Calculated properties

| crystal | symmetry | case | functional | remark | result |
|---|---|---|---|---|---|
| hydroxylated α-cristobalite SiO2(101) (4.9 OH/nm², single silanols) | - | etch step (*O)2HfF2 + HCl(g) → (*O)HfClF2···*OH (HCl adding across the Hf-O back bond; once the site has reacted with 1 HF; Hf in place of the reacting Si atom; the site also has a dative bond to *OH), A_cell = 1.63 nm² | r2SCAN+rVV10 | - | highest occupied level of the slab (before the step, relative to vacuum) -8.31 eV; lowest unoccupied level of the slab (before the step, relative to vacuum) -1.82 eV; change in the cell's outward dipole (at the transition state, from the surface before the step) -0.05 e Å |
| w-AlN | - | Al-site B adjacent to a N monovacancy (B(Al)–V(N)), charge +1, atom: B with 3 N at 1.53 Å, part of the defect | r2SCAN ΔSCF | such values missed their lab check, which had only other elements | core-level B 1s binding-energy shift (relative to B on Al's site at charge 0) 0.53 eV; initial-state part of the B 1s shift (relative to B on Al's site at charge 0) 0.47 eV; final-state (screening) part of the B 1s shift (relative to B on Al's site at charge 0) 0.06 eV |
| bare Cu(111) | - | reaction HfCl4 → HfCl3* + Cl* at a full inhibitor layer of pyrrole (bound by pyrrole → C4H4N* + ½ H2; 4.0 per nm²), less one molecule per cell,, 1.48 nm² cell, gas at 10 Pa | transition-state theory on rev-vdW-DF2//r2SCAN+rVV10 | not checked against measurements; an unconfirmed saddle; the inhibitors move aside, over an unknown barrier; with estimated vibrations | Arrhenius activation energy of the reaction from the adsorbed state (250 °C) 1.14 eV; log10 of the rate constant of the reaction from the adsorbed state in s⁻¹ (250 °C) 2.1; log10 of the reverse rate constant in s⁻¹ (250 °C) 5.7; log10 of the forward rate per site in s⁻¹, ignoring the reverse reaction (250 °C) 2.1 |
| iPrOH adsorbed on β-Si3N4(0001) with 6.0 F and 6.0 NH per nm² | - | molecularly adsorbed at 0.67 per nm² | HSE06-D3//r2SCAN+rVV10 | not checked against measurements | adsorption energy (negative if bound) -0.60 eV |
| gaseous NbS2 | - | name: niobium disulfide | binary-encounter-Bethe (BEB) theory on Hartree-Fock orbitals with an ωB97M-V threshold | not checked against measurements; Hartree-Fock's electronic state may differ from DFT's | total electron-impact ionization cross section at 50 eV 13.2 Å²; total electron-impact ionization cross section at 70 eV 13.1 Å²; total electron-impact ionization cross section at 100 eV 12.2 Å²; total electron-impact ionization cross section at 200 eV 9.08 Å²; total electron-impact ionization cross section at 500 eV 5.10 Å²; total electron-impact ionization cross section at 1000 eV 3.03 Å² |
| otherwise H-passivated (110) surface of Ge | - | loss peak (mostly the Ge-H stretch of GeH bonded to three Ge) in the infrared difference spectrum (after less before, reacting groups only, field normal to the surface, 20 cm-1 line width) of the step SiH3* → SiH* + H2(g) (at two bonded surface atoms (Ge-SiH3 and Ge-H)), 1.4 nm² per periodic cell | r2SCAN+rVV10 | the product may have lower forms | harmonic wavenumber 2060 cm-1 |
| polar orthorhombic HfO2 | Pca21 | migration of the C interstitial, path: the lowest for long-range travel along one line, charge +4 | r2SCAN | a rival form or path lies close; not checked against measurements | migration barrier at a hydrostatic volume change of -1.5% 0.817 eV; migration barrier at a hydrostatic volume change of +1.5% 0.932 eV; migration barrier at -2% biaxial strain in the (001) plane 0.781 eV; migration barrier at +2% biaxial strain in the (001) plane 0.977 eV; migration barrier at -1% strain under uniaxial stress along [100] 0.834 eV; migration barrier at +1% strain under uniaxial stress along [100] 0.912 eV |
| gas-phase reaction Sn(NEt2)2 → SnH(NEt2) + EtN=CHMe | - | - | ωB97M(2)//PBE0-D3(BJ) | not checked against measurements | activation enthalpy at 298 K (one step) 122.5 kJ/mol |